## Bi4O9B2 [P2_1/c, monoclinic]
r2SCAN shifted to the HSE06 gap with spin–orbit coupling results
onset of direct absorption at 1 per μm: 3.73 eV
calculated onset above band gap: 0.18 eV
onset of direct absorption at 10 per μm: 4.04 eV
direct absorption at 589 nm: 0.00 per μm
efficiency of an ideal solar cell 0.5 μm thick by direct absorption: 0.6 %

## KCe2PaO8 [P2/m, monoclinic]
r2SCAN shifted to the HSE06 gap results
onset of direct absorption at 1 per μm: 2.95 eV
calculated onset above band gap: 0.08 eV
onset of direct absorption at 10 per μm: 3.23 eV
direct absorption at 589 nm: 0.00 per μm
efficiency of an ideal solar cell 0.5 μm thick by direct absorption: 4.7 %